Formula; Symmetry; System; Method; Remark; Result
amorphous Ga-Zn-O with Ga:Zn = 5:1; -; "Ga atom (neighbours O at 1.83, 1.84, 1.85 and 1.86 Å; nearest metal Ga at 3.05 Å; 2.5 Å from the defect) at interstitial H (charge +1; as a hydroxyl; nearest metals Ga at 2.3 Å, Ga at 2.4 Å, Ga at 2.5 Å, Ga at 2.5 Å and Ga at 3.1 Å)"; LAK ΔSCF on r2SCAN geometries; "not checked against measurements; a learned potential made the glass; without the cell's charged background, about 0.2 eV higher per unit of positive charge"; Ga 2p XPS binding energy shift vs. the mean over Ga atoms in the defect-free film 0.37 eV
amorphous Ga-Zn-O with Ga:Zn = 2:1; -; "Ga atom (neighbours O at 1.83, 1.85 and 1.89 Å; H at 1.57 Å; nearest metal Ga at 3.00 Å; 1.57 Å from the defect) at an O vacancy holding one H (charge +1; as H on metal; the missing O was bonded to 2 Ga and 2 Zn; nearest metals Ga at 1.8 Å, Zn at 2.1 Å, Ga at 2.4 Å, Zn at 2.6 Å and Ga at 3.4 Å)"; r2SCAN ΔSCF; "not checked against measurements; a learned potential made the glass; without the cell's charged background, about 0.2 eV higher per unit of positive charge"; Ga 2p XPS binding energy shift vs. the mean over Ga atoms in the defect-free film -0.09 eV
amorphous indium gallium zinc oxide with an atomic ratio of In:Ga:Zn = 5:1:6; -; "Ga atom (neighbours O at 1.86, 1.91, 1.94, 1.95 and 2.14 Å; nearest metal Zn at 2.89 Å), pristine, quenched model 2"; r2SCAN ΔSCF; "not checked against measurements; a learned potential made the glass"; Ga 2p XPS binding energy shift vs. the mean over Ga atoms in the defect-free film 0.08 eV
a-InGaZnO4 model prepared by cooling at 270 K/ps; -; "Ga atom (with a share of the trapped electrons; neighbours O at 1.84, 1.91 and 1.95 Å; nearest metal Ga at 2.46 Å; 3.04 Å from the defect) at interstitial H (charge -1; as a hydroxyl; nearest metals Zn at 2.6 Å, In at 2.6 Å, In at 2.7 Å, Ga at 3.0 Å and In at 3.4 Å)"; r2SCAN ΔSCF; "not checked against measurements; a learned potential made the glass; metals trap two of the electrons, and in HSE06 such forms are almost never as stable as charge +1; without the cell's charged background, about 0.2 eV higher per unit of positive charge"; Ga 2p XPS binding energy shift vs. the mean over Ga atoms in the defect-free film -0.25 eV
β-Ga2O3; C2/m; F on O's site next to interstitial H, charge 0, on the O site with 3 Ga at 1.84 to 1.94 Å, atom: Ga with 1 H at 1.61 Å, 3 O at 1.86 to 1.89 Å and 1 F at 2.08 Å, 1.6 Å from the defect; PBEsol ΔSCF on r2SCAN geometries; such values missed their lab check, which had only other elements; "Ga 2p binding energy shift with respect to the corresponding site in the pristine bulk -0.23 eV; Ga 2p BE shift referenced to the mean over Ga sites in the pristine host -0.17 eV"
amorphous In-Ga-O with In:Ga = 1:1; -; "Ga atom (with a share of the trapped electrons; neighbours O at 1.88, 1.88 and 1.94 Å; nearest metal Ga at 2.58 Å; 1.59 Å from the defect) at an O vacancy (charge 0; the missing O was bonded to 1 In and 2 Ga; nearest metals Ga at 1.5 Å, Ga at 1.6 Å, In at 2.3 Å, In at 3.5 Å and Ga at 3.6 Å)"; HSE06 ΔSCF on r2SCAN geometries; "not checked against measurements; a learned potential made the glass; includes a lasting rearrangement of the glass"; Ga 2p XPS binding energy shift vs. the mean over Ga atoms in the defect-free film -0.23 eV
amorphous HfO2 film on amorphous InGa3Zn2O8; -; "Ga atom (bonded to 4 O at 1.82 to 1.86 Å; 6.5 Å into the amorphous InGa3Zn2O8 from the interface) in a stack"; HSE06 ΔSCF; "atoms' shifts narrowly missed their lab check; one small model of the interface"; Ga 2p chemical shift from the average binding energy in the bulk-like region of the amorphous InGa3Zn2O8 0.00 eV
amorphous In-Ga-O with In:Ga = 1:5; -; "Ga atom (neighbours O at 1.95, 1.96, 1.98 and 1.99 Å; H at 1.72 Å; nearest metal Ga at 3.00 Å; 1.72 Å from the defect) at an O vacancy holding one H (charge +1; as H on metal; the missing O was bonded to 3 Ga; nearest metals Ga at 1.9 Å, Ga at 2.1 Å, Ga at 2.3 Å, In at 3.0 Å and Ga at 3.4 Å)"; HSE06 ΔSCF on r2SCAN geometries; "not checked against measurements; a learned potential made the glass; without the cell's charged background, about 0.2 eV higher per unit of positive charge"; Ga 2p XPS binding energy shift vs. the mean over Ga atoms in the defect-free film 0.52 eV
amorphous indium gallium zinc oxide with an atomic ratio of In:Ga:Zn = 3:2:1; -; "Ga atom (neighbours O at 1.85, 1.85 and 1.89 Å; H at 1.60 Å; nearest metal Ga at 3.03 Å; 1.6 Å from the defect) at an O vacancy holding one H (charge +1; as H on metal; the missing O was bonded to 2 In, 1 Ga and 1 Zn; nearest metals Ga at 1.9 Å, Zn at 2.5 Å, In at 2.7 Å, In at 3.1 Å and In at 3.6 Å)"; LAK ΔSCF on r2SCAN geometries; "not checked against measurements; a learned potential made the glass; without the cell's charged background, about 0.2 eV higher per unit of positive charge"; Ga 2p XPS binding energy shift vs. the mean over Ga atoms in the defect-free film -0.13 eV
amorphous In-Ga-Zn oxide (In:Ga:Zn = 1:4:1); -; "Ga atom (neighbours O at 1.85, 1.85, 1.89 and 1.89 Å; nearest metal Ga at 2.98 Å; 2.15 Å from the defect) at an O vacancy (charge +2; the missing O was bonded to 1 In and 2 Ga; nearest metals Ga at 1.7 Å, Ga at 2.1 Å, In at 2.8 Å, Zn at 3.0 Å and Ga at 3.4 Å)"; HSE06 ΔSCF on r2SCAN geometries; "not checked against measurements; a learned potential made the glass; without the cell's charged background, about 0.2 eV higher per unit of positive charge"; Ga 2p XPS binding energy shift vs. the mean over Ga atoms in the defect-free film 0.73 eV
amorphous In-Ga-O with In:Ga = 3:1; -; "Ga atom (neighbours O at 1.87, 1.91, 1.95, 1.95 and 2.04 Å; nearest metal In at 2.99 Å; 2.52 Å from the defect) at interstitial H (charge +1; as a hydroxyl; nearest metals Ga at 2.4 Å, In at 2.5 Å, Ga at 2.5 Å, In at 2.6 Å and In at 3.3 Å)"; LAK ΔSCF on r2SCAN geometries; "not checked against measurements; a learned potential made the glass; without the cell's charged background, about 0.2 eV higher per unit of positive charge"; Ga 2p XPS binding energy shift vs. the mean over Ga atoms in the defect-free film 0.00 eV
amorphous In-Ga-Zn oxide (In:Ga:Zn = 1:3:6); -; nearest metal to an H on metal at an O vacancy holding one H (charge +1); LAK ΔSCF on r2SCAN geometries; "not checked against measurements; a learned potential made the glass; without the cell's charged background, about 0.2 eV higher per unit of positive charge; some sites include a lasting rearrangement of the glass"; "Ga 2p core-level shift (CLS) averaged over 8 Ga sites and referenced to the mean Ga binding energy in the defect-free film 0.20 eV; minimum Ga 2p core-level binding-energy shift over 8 Ga sites (relative to the Ga mean in the defect-free film) -0.20 eV; Eb(Ga 2p, highest of 8 Ga sites) − Eb(Ga 2p, defect-free film mean) 0.48 eV"
amorphous indium gallium zinc oxide with an atomic ratio of In:Ga:Zn = 1:3:2; -; "Ga atom (neighbours O at 1.84, 1.85 and 1.90 Å; H at 1.53 Å; nearest metal Ga at 2.83 Å; 1.53 Å from the defect) at an O vacancy holding one H (charge -1; as H on metal; the missing O was bonded to 3 Ga; nearest metals Ga at 1.6 Å, Ga at 1.8 Å, Ga at 2.1 Å, Ga at 3.4 Å and Ga at 3.6 Å)"; r2SCAN ΔSCF; "not checked against measurements; a learned potential made the glass; metals trap two of the electrons, and in HSE06 such forms are almost never as stable as charge +1; without the cell's charged background, about 0.2 eV higher per unit of positive charge"; Ga 2p XPS binding energy shift vs. the mean over Ga atoms in the defect-free film -0.46 eV
amorphous In-Ga oxide (In:Ga = 1:2); -; "Ga atom (neighbours O at 1.84, 1.93, 1.94, 1.97 and 1.99 Å; nearest metal Ga at 3.02 Å; 2.48 Å from the defect) at interstitial H (charge +1; as a hydroxyl; nearest metals Ga at 2.5 Å, Ga at 2.5 Å, Ga at 2.7 Å, Ga at 3.3 Å and Ga at 3.5 Å)"; LAK ΔSCF on r2SCAN geometries; "not checked against measurements; a learned potential made the glass; without the cell's charged background, about 0.2 eV higher per unit of positive charge"; Ga 2p XPS binding energy shift vs. the mean over Ga atoms in the defect-free film 0.20 eV
amorphous SiO2 on β-Ga2O3(010); -; "Ga atom (bonded to 6 O at 1.83 to 2.13 Å; 0.7 Å into the β-Ga2O3 from the interface) in a stack"; r2SCAN ΔSCF on HSE06 geometries; "atoms' shifts narrowly missed their lab check; one small model of the interface"; Ga 2p CLS vs. the average BE in the β-Ga2O3 interior -0.65 eV
zincblende GaAs; F-43m, #216; Ga-on-As antisite (Ga_As), charge -2, atom: Ga with 4 Ga at 2.36 Å, part of the defect; PBEsol ΔSCF on r2SCAN geometries; "such values missed their lab check, which had only other elements; one k-point can split like atoms by about 0.3 eV"; change in gallium 2p binding energy from its perfect-crystal value -2.00 eV
diamond cubic Si; Fd-3m, #227; substitutional Ga atom complexed with interstitial Na (Ga_Si–Na_i), charge 0, atom: Ga with 4 Si at 2.33 to 2.48 Å and 1 Na at 2.50 Å, part of the defect; r2SCAN ΔSCF; "such values missed their lab check, which had only other elements; one k-point can split like atoms by about 0.3 eV"; "Ga 2p BE shift referenced to the gallium-on-silicon defect with charge -1 0.57 eV; initial-state term of ΔEB(Ga 2p) (reference: Ga on the Si site, defect charge -1) 0.55 eV; final-state relaxation contribution to the Ga 2p BE shift (reference: Ga on the Si sublattice at charge -1) 0.02 eV"
hexagonal GaN; -; N interstitial (N_i), charge -1, atom: Ga with 4 N at 1.82 to 1.96 Å, 2.8 Å from the defect; PBEsol ΔSCF on r2SCAN geometries; such values missed their lab check, which had only other elements; change in gallium 2p binding energy from its perfect-crystal value -0.88 eV
amorphous Al2O3 on amorphous InGaZn4O7; -; "Ga atom (bonded to 5 O at 1.84 to 2.01 Å; 4.6 Å into the amorphous InGaZn4O7 from the interface) in a stack"; r2SCAN ΔSCF on HSE06 geometries; "atoms' shifts narrowly missed their lab check; one small model of the interface"; Ga 2p chemical shift from the average binding energy in the bulk-like region of the amorphous InGaZn4O7 -0.11 eV
Si3N4 on the polar planes of GaN; -; "Ga atom (bonded to 3 N at 1.90 to 1.93 Å; 1.9 Å from the defect's centre; 0.8 Å into the GaN from the interface at the Ga face (0001) of GaN) at an N vacancy (charge +1; 1.4 Å into the GaN from the interface at the Ga face (0001) of GaN) in a stack"; PBEsol ΔSCF on HSE06 geometries; "atoms' shifts narrowly missed their lab check; one small model of the interface"; "Ga 2p binding energy shift referenced to the average in the interior of defect-free GaN 0.52 eV; ΔE_init(Ga 2p) relative to the mean binding energy inside defect-free GaN 0.87 eV; final-state contribution to the Ga 2p binding-energy shift relative to the mean line inside defect-free GaN -0.35 eV"
amorphous indium gallium zinc oxide with an atomic ratio of In:Ga:Zn = 2:1:1; -; "Ga atom (with a share of the trapped electrons; neighbours O at 1.84, 1.89 and 1.95 Å; nearest metal Zn at 2.37 Å; 2.61 Å from the defect) at an O vacancy holding one H (charge -1; as H on metal; the missing O was bonded to 3 In and 1 Ga; nearest metals In at 1.8 Å, In at 2.4 Å, Ga at 2.6 Å, In at 3.5 Å and In at 3.6 Å)"; LAK ΔSCF on r2SCAN geometries; "not checked against measurements; a learned potential made the glass; it may ionize in a larger cell; metals trap two of the electrons, and in HSE06 such forms are almost never as stable as charge +1; includes a lasting rearrangement of the glass; without the cell's charged background, about 0.2 eV higher per unit of positive charge"; Ga 2p XPS binding energy shift vs. the mean over Ga atoms in the defect-free film -1.13 eV
amorphous indium gallium zinc oxide with an atomic ratio of In:Ga:Zn = 5:1:3; -; "Ga atom (neighbours O at 1.94, 1.97, 2.00, 2.02, 2.06 and 2.20 Å; nearest metal Zn at 2.87 Å), pristine, quenched model 4"; r2SCAN ΔSCF; "not checked against measurements; a learned potential made the glass"; Ga 2p XPS binding energy shift vs. the mean over Ga atoms in the defect-free film -0.19 eV
amorphous HfO2 on amorphous In3GaZn2O8; -; "Ga atom (bonded to 4 O at 1.79 to 1.95 Å; 6.1 Å from the defect's centre; 1.1 Å into the amorphous In3GaZn2O8 from the interface) at an O vacancy with added H (charge +3; 0.3 Å into the amorphous HfO2 from the interface) in a stack"; r2SCAN ΔSCF on HSE06 geometries; "atoms' shifts narrowly missed their lab check; one small model of the interface; includes a wider rearrangement of the stack; atoms move off their sites; the passivant doesn't stay bonded at the defect"; Ga 2p core-level shift (CLS) referenced to the same atom in the defect-free cell 0.53 eV
amorphous indium gallium zinc oxide with an atomic ratio of In:Ga:Zn = 3:1:2; -; "Ga atom (neighbours O at 1.81, 1.85, 1.89 and 1.90 Å; nearest metal In at 3.29 Å), pristine, quenched model 5"; HSE06 ΔSCF on r2SCAN geometries; "not checked against measurements; a learned potential made the glass"; Ga 2p XPS binding energy shift vs. the mean over Ga atoms in the defect-free film -0.02 eV
amorphous indium gallium zinc oxide with an atomic ratio of In:Ga:Zn = 2:2:1; -; "Ga atom (neighbours O at 1.90, 1.91, 1.95 and 1.97 Å; H at 1.67 Å; nearest metal Zn at 2.88 Å; 1.67 Å from the defect) at interstitial H (charge -1; as H on metal; nearest metals Ga at 1.7 Å, Zn at 1.7 Å, In at 3.0 Å, Ga at 3.0 Å and In at 3.2 Å)"; HSE06 ΔSCF on r2SCAN geometries; "not checked against measurements; a learned potential made the glass; usually not the lowest form at this charge; includes a lasting rearrangement of the glass; without the cell's charged background, about 0.2 eV higher per unit of positive charge"; Ga 2p XPS binding energy shift vs. the mean over Ga atoms in the defect-free film -0.17 eV
SiO2 on the polar faces of GaN; -; "Ga atom (bonded to 3 N at 1.93 to 1.95 Å; 1.9 Å from the defect's centre; 5.9 Å into the GaN from the interface at the Ga face (0001) of GaN) at an N vacancy (charge +1; 5.9 Å into the GaN from the interface at the N face (000-1) of GaN) in a stack"; PBEsol ΔSCF on HSE06 geometries; "atoms' shifts narrowly missed their lab check; one small model of the interface"; "Ga 2p core-level shift (CLS) referenced to the same atom in the defect-free cell 0.53 eV; initial-state part of the defect-induced Ga 2p BE shift (same atom, with vs. without the defect) 0.93 eV; core-hole screening contribution to the Ga 2p shift with respect to the same atom in the absence of the defect -0.40 eV"
amorphous HfO2 film on amorphous InGaZnO4; -; "Ga atom (bonded to 4 O at 1.83 to 1.85 Å; 5.9 Å into the amorphous InGaZnO4 from the interface) in a stack"; PBEsol ΔSCF on HSE06 geometries; "atoms' shifts narrowly missed their lab check; one small model of the interface"; "Ga 2p chemical shift from the average binding energy in the bulk-like region of the amorphous InGaZnO4 -0.12 eV; Ga 2p binding-energy shift in the initial-state approximation, referenced to the mean line inside the amorphous InGaZnO4 layer -0.10 eV; ΔBE(Ga 2p) from final-state screening (vs. a-InGaZnO4 interior average) -0.02 eV"